Computed values

Crystal  Symmetry  Case  Functional  Result
InTlS2-III  -  biaxially strained by +2% in the (11-20) plane  GGA-PBEsol  lowest zone-center optical phonon frequency (negative if imaginary) 30.72 cm⁻¹
NbTaLi2O6  R3  biaxially strained by -0.5% in the (0001) plane  GGA-PBEsol  lattice strain perpendicular to the (0001) planes 0.172 %